Task: estimate the r2SCAN+rVV10 result for a surface O atom (bonded to In, and to W of the adsorbate; 1.0 Å above the adsorbate-free surface's top heavy atom) beside reacted WF6 (split into F5W (on In and O) and F (on In)) on uncovered (111) face of In2O3 in its bixbyite form (surface concentration Γ = 0.56 nm⁻²) (remark: other products may be lower).
Answer: O–In bond length 2.23 angstrom and O–W bond length to the adsorbate 1.74 angstrom